DFT results

## pyridine adsorbed on Mo(110), with half a layer of O in threefold hollows (2×1), coverage 0.89 per nm², intact
vdW-DF2 results
shortest bond from adsorbate N to surface Mo: 2.50 Å